Computed values

Calculations on CuGaTe$_{2}$ (space group R3m, no. 160) with PBEsol yield an a of 4.251 angstrom and a c of 20.63 angstrom.